Task: estimate the rev-vdW-DF2 result for C6* (chain) → CCCCC* + C* on Al-terminated RuAl(100) (chain-C6: a chain of bare carbon atoms) (remark: this method missed its lab check).
Answer: activation barrier from the adsorbed reactant 1.64 eV

Task: estimate the RPBE//rev-vdW-DF2 result for CCC* → C2* + C* on Mo(321).
Answer: activation barrier from the adsorbed reactant 0.45 eV

Q: What does RPBE//rev-vdW-DF2 give for the surface reaction Al(N(CH3)2)Cl2(ads) → AlCl2(ads) + N(CH3)2(ads) on the Al termination of Al3Ta(110)?
A: The activation barrier from the adsorbed reactant is 1.07 eV and the energy of the transition state relative to the gas-phase reactant is -0.45 eV.

Q: What does rev-vdW-DF2 give for CHCCH* dissociation to CHCC* and H* on Mo/Si-terminated t-MoSi2(110) (remark: this method missed its lab check; a much lower path may exist)?
A: The activation barrier from the adsorbed reactant is 1.64 eV.

Task: estimate the rev-vdW-DF2 result for B2(a) → 2 B(a) over Rh(211) (remark: this method missed its lab check).
Answer: activation barrier from the adsorbed reactant 0.44 eV

Q: What does r2SCAN+rVV10//rev-vdW-DF2 give for the reaction Ru(Me-amd)2* → Ru(CH3NC(CH3)NCH2)(Me-amd)* + H* on Ru(10-11) (Me-amd: N,N'-dimethylacetamidinate) (remark: the same calculation in rev-vdW-DF2 missed its lab check)?
A: The activation barrier from the adsorbed reactant is 0.68 eV.

Q: What does RPBE//rev-vdW-DF2 give for the reaction Ti(CH3NCH2)(N(CH3)2)3* → Ti(N(CH3)2)3* + CH3NCH2* on Si-terminated TiSi(210) (axes b < c < a) (remark: the barrier may be too low, as DFT didn't follow the whole path)?
A: The activation barrier from the adsorbed reactant is 0.07 eV.

Q: What does optB88-vdW//rev-vdW-DF2 give for the elementary step N(CH3)2* → CH3NCH2* + H* at the N/Ti-terminated (100) surface of TiN (remark: the same calculation in rev-vdW-DF2 missed its lab check; the saddle has no imaginary mode on a rigid slab; the top lies below the separated reactants or products)?
A: The activation barrier from the adsorbed reactant is 0.96 eV.